Simulation summary

C54 TiGe2 in Fddd was studied in LDA, where its net magnetization equals 0.00 μ_B/atom. GaCrSiO5 in P-1 was studied in r2SCAN, where its maximum magnetic moment on an individual atom equals 2.41 μB, its saturation magnetic polarisation J<sub>s</sub> equals 0.00 T and its lowest energy among non-FM spin configurations, referenced to FM equals -32 meV per magnetic atom. Within r2SCAN, Cu2Ga3Al3TeS9 in P1 is found to have an energy relative to competing phases of 30 meV/atom and a crystal binding energy relative to isolated atoms of 3.99 eV per atom. C14 TbMg<sub>2</sub> was studied in r2SCAN (remark: 4f levels left out), where its theoretical electronic band gap equals 0.00 eV. The (119) face of Th<sub>8</sub>Zn<sub>5</sub>Ga<sub>3</sub>Si<sub>10</sub> (thorium zinc gallium silicide) in Amm2 was studied in r2SCAN, where its γ<sub>surf</sub> equals 1.04 J m-2. Within r2SCAN, intermetallic Ti<sub>2</sub>Co<sub>5</sub>Al<sub>3</sub> in R-3m is found to have a volume per atom of 12.1 Å^3/atom. Within r2SCAN, CuAlF<sub>6</sub> (copper aluminum fluoride) in R-3 is found to have a maximum magnetic moment on an individual atom of 1.26 μB, a saturation magnetic polarisation J<sub>s</sub> of 0.27 T and a lowest energy among non-FM spin configurations, referenced to FM of 3 meV per magnetic atom. Within r²SCAN+U, MoO6Sr2Tb in C2/m is found to have a compression modulus of 147 GPa. Within r2SCAN, the (102) surface of Mn3Co4Al in I4/mmm is found to have a γ<sub>surf</sub> of 2.63 J m-2. A dilute Pt solute in intermetallic WMo in Cmmm was studied in r2SCAN, where its Pt solution energy E<sub>sol</sub> equals 0.61 eV, its Pt solution enthalpy at saturation equals 1.31 eV, its relaxation volume of the Pt solute equals -0.3 Å3 and its solute–vacancy binding energy of platinum equals 0.64 eV. The (100) surface of Na2Ir2O7 in I41md was studied in r2SCAN, where its γ<sub>surf</sub> equals 0.97 J m-2. The (001) face of intermetallic FeGa<sub>5</sub> in I4/mcm (slab: large) was studied in RPBE, where its energy of hydrogen adsorption with the revised Perdew–Burke–Ernzerhof (RPBE) functional equals -0.20 eV, its adsorption energy of CO calculated with the RPBE functional equals -0.91 eV and its RPBE adsorption energy difference ΔE_H − ΔE_CO equals 0.71 eV. Within r2SCAN, the (10-13) face of hexagonal-diamond Ge in P6<sub>3</sub>/mmc is found to have a γ<sub>surf</sub> of 1.15 J m-2. In experiments on Ge (Fd-3m), the surface energy is 1.06 J/m² ({111} implied). The (11-26) surface of YRh3 in R-3m was studied in r2SCAN, where its WF equals 4.09 eV. Within r2SCAN, CN4Nb4W in C2 is found to have a shear modulus μ of 235 GPa and a Young's modulus of elasticity of 574 GPa. Within r²SCAN+rVV10, Ba<sub>4</sub>HfTi<sub>3</sub>O<sub>12</sub> (barium hafnium titanium oxide) in I4mm is found to have a ρ of 6.71 g cm⁻³, an energy relative to competing phases of 6 meV/atom and a crystal binding energy relative to isolated atoms of 6.77 eV per atom. Within r2SCAN, Cr<sub>2</sub>Mo<sub>3</sub>O<sub>12</sub> (chromium molybdenum oxide) in Pbcn is found to have a volume per atom of 13.1 Å^3/atom. Within r2SCAN, the (100) face of CsBaLa<sub>32</sub>As<sub>30</sub> (cesium barium lanthanum arsenide) in P422 is found to have a γ<sub>surf</sub> of 0.71 J m-2. Within r2SCAN, Ti<sub>3</sub>Ge<sub>2</sub>Si in Pnma is found to have a net magnetization of 0.00 μ_B/atom. Na2Ba3Ca5B6N12 in P-1 was studied in r2SCAN, where its ρ equals 3.49 g cm⁻³, its energy relative to competing phases equals 2 meV/atom and its crystal binding energy relative to isolated atoms equals 5.29 eV per atom. pyrochlore Lu<sub>2</sub>Ge<sub>2</sub>O<sub>7</sub> in Fd-3m was studied in r2SCAN, where its E<sub>form</sub> equals -2.84 eV per atom. KSbS<sub>2</sub> in C2/c was studied in the study of doping limits (r²SCAN, against HSE06's band edges), where its upper limit of the Fermi level under n-type doping, measured down from the CBM equals 0.46 eV. The (001) face of TlDyP<sub>2</sub>Se<sub>6</sub> in P2<sub>1</sub> was studied in r²SCAN+rVV10, where its γ<sub>surf</sub> equals 0.27 J m-2. LuScSb<sub>2</sub> (lutetium scandium antimonide) in I4<sub>1</sub>/amd was studied in r²SCAN+rVV10, where its volume per atom equals 26.5 Å^3/atom. Within r2SCAN, orthorhombic perovskite NdGaO<sub>3</sub> (remark: 4f moments left out) is found to have a net magnetization of 0.00 μ_B/atom. Within r2SCAN, AuGa<sub>2</sub>Te<sub>5</sub> (gold gallium telluride) in I4/m is found to have a volume per atom of 28.4 Å^3/atom. CuAsTe in Pnma was studied in r2SCAN, where its ρ equals 5.96 g cm⁻³, its energy relative to competing phases equals -5 meV/atom, its crystal binding energy relative to isolated atoms equals 3.08 eV per atom and its total DOS at the Fermi energy equals 0.18 per eV per atom. Within r²SCAN+rVV10, Rb4Ta5W10N20 in Amm2 is found to have a volume per atom of 11.9 Å^3/atom. Within HSE06, Ba4As2Te in I-42d is found to have a theoretical smallest direct gap of 1.76 eV. Rb<sub>2</sub>CuVSe<sub>4</sub> (rubidium copper vanadium selenide) in Fddd was studied in r²SCAN+rVV10, where its shear modulus μ equals 10 GPa and its Young's modulus of elasticity equals 26 GPa. CuNi<sub>2</sub>Se<sub>6</sub> (copper nickel selenide) in P2<sub>1</sub>/c was studied in r2SCAN, where its ρ equals 6.53 g cm⁻³, its energy relative to competing phases equals 6 meV/atom, its crystal binding energy relative to isolated atoms equals 3.41 eV per atom and its total DOS at the Fermi energy equals 0.40 per eV per atom. La<sub>3</sub>NiAlS<sub>7</sub> (lanthanum nickel aluminum sulfide) in P6<sub>3</sub> was studied in r2SCAN, where its E<sub>form</sub> equals -1.96 eV per atom.